1. rhombohedral La<sub>4</sub>Mg<sub>3</sub>Al (R-3m): r2SCAN shear modulus 23 GPa, Young's modulus 57 GPa
2. Ti3Cu2 (P4/nmm): r2SCAN, harmonic lowest optical phonon at Γ (negative if imaginary) by r2SCAN 76 cm⁻¹, highest phonon at Γ without the LO shift by r2SCAN 307 cm⁻¹, lowest phonon among the waves that double the cell (negative if imaginary) by r2SCAN 36 cm⁻¹, most imaginary phonon (negative, or 0 if there is none) by r2SCAN 0 cm⁻¹, top of the phonon spectrum by r2SCAN 314 cm⁻¹, mean phonon frequency by r2SCAN 191 cm⁻¹
3. cubic Sc<sub>11</sub>Ir<sub>4</sub> (Fm-3m), (100) surface: r2SCAN surface energy 1.62 J/m²
4. rhombohedral Ag<sub>4</sub>Sn<sub>3</sub>Se<sub>8</sub> (R-3m), (01-12) surface: r2SCAN+rVV10 surface energy 0.42 J/m²
5. cubic ZrTi<sub>7</sub>N<sub>8</sub> (Fm-3m), dilute Br impurity: r2SCAN heat of solution of Br on N's site 2.78 eV, heat of solution of Br on N's site at saturation 4.59 eV, change of volume by one atom of Br on N's site 16.2 Å³
6. orthorhombic Zr<sub>2</sub>Pd<sub>2</sub>Au (Cmcm): r2SCAN formation energy -0.71 eV per atom
7. CoGa2O4 (P4122): r2SCAN volume 10.2 Å³ per atom
8. PrLuO3 (Pnma): r2SCAN formation energy -3.71 eV per atom
9. orthorhombic ScZr<sub>2</sub>N<sub>3</sub> (Immm), (010) surface: r2SCAN+rVV10 work function 2.00 eV
10. hexagonal BaPd<sub>6</sub>Ga<sub>4</sub> (P-6m2), (10-11) surface: r2SCAN surface energy 1.09 J/m²
11. PdSbAs (P213): r2SCAN formation energy -0.33 eV per atom
12. orthorhombic Ba<sub>4</sub>Zn<sub>3</sub>Al (Pmm2): r2SCAN formation energy -0.20 eV per atom
13. tetragonal Hg<sub>3</sub>BeSe<sub>4</sub> (I-42m): r2SCAN+rVV10 electrons' least distance to the next band, among the states near their edge 2.14 eV, electron mass in the lightest direction 0.04 mₑ, electron mass in the heaviest direction 0.07 mₑ, distance from the electrons' edge to the other spin's 0.00 eV, electrons' distance to the next band at their edge 2.23 eV, holes' least distance to the next band, among the states near their edge 0.00 eV
14. Mn2Ni2GeSi (Pmc21): r2SCAN volume 12.6 Å³ per atom
15. triclinic CuZr<sub>3</sub>(P<sub>2</sub>O<sub>7</sub>)<sub>4</sub> (P1): r2SCAN shear modulus 39 GPa, Young's modulus 83 GPa
16. rhombohedral Au<sub>31</sub>InS<sub>16</sub> (R-3m): B3LYP formation energy -0.27 eV per atom